DFT results

We ran r2SCAN+D3(BJ) on a neutral Sb vacancy (site 1 of 3) in Sb3AsTe3 in C2/m (42-atom cell) and found that its average DOS within approximately ±0.4 eV of the Fermi level is 0.217 states/eV per atom.